DFT results

Compound & Symmetry & System & Method & Result \\
\hline
Cs$_{2}$ZnGeO$_{4}$ & Pca2$_{1}$, no. 29 & temperature: 300 & Boltzmann equation in PET-OMat, on a structure that the potential relaxed and DFT didn't & average phonon linewidth as a percentage of frequency at 300 K from a BTE calculation with a machine learning potential (MLP) 13.82 % \\
alpha-tantalum oxide phosphate & - & temperature: 300 & r2SCAN+rVV10 & phonon thermal conductivity κ$_{ph}$ in the direction where it is highest, from the Boltzmann equation with r2SCAN at 300 K 13.72 W/(m·K); average lattice thermal conductivity κ$_{L}$ at 300 K without isotope scattering (Boltzmann transport equation, r2SCAN) 12.61 W/(m·K); 4ph scattering rate Γ$_{4ph}$ normalised by the total rate for heat-carrying modes at 300 K (BTE with r2SCAN force constants) 8.0 %; phonon mean free path at which the normalized cumulative κ$_{L}$ reaches 0.5 (BTE with r2SCAN, T = 300 K) 37.2 nm; a-axis lattice thermal conductivity at 300 K (r2SCAN, phonon BTE) 13.72 W/(m·K); b-axis lattice thermal conductivity at 300 K from the Boltzmann transport equation with r2SCAN 13.72 W/(m·K) \\
Ti$_{6}$CrFe$_{14}$Si$_{7}$ & R$\bar{3}$, no. 148 & - & r²SCAN & net spin moment 0.0 μB per atom \\
Rb$_{2}$SrBeI$_{4}$Br$_{2}$ & Cmc2$_{1}$, no. 36 & temperature: 300 & Boltzmann equation in PET-MAD, on a structure that the potential relaxed and DFT didn't & average κ$_{L}$ at 300 K (MLIP, BTE) 0.26 W/(m·K); phonon thermal conductivity in the direction of highest conductivity at 300 K from Boltzmann transport calculations with an ML potential 0.31 W/(m·K); lowest directional lattice thermal conductivity at 300 K from the Boltzmann transport equation with a machine-learning interatomic potential 0.22 W/(m·K); lattice thermal conductivity anisotropy ratio κ$_{max}$/κ$_{min}$ at 300 K (BTE, machine-learned potential) 1.42; average isotopically pure lattice thermal conductivity at 300 K (BTE, machine-learning potential) 0.26 W/(m·K); average phonon linewidth as a percentage of frequency at 300 K from a BTE calculation with a machine learning potential (MLP) 7.33 % \\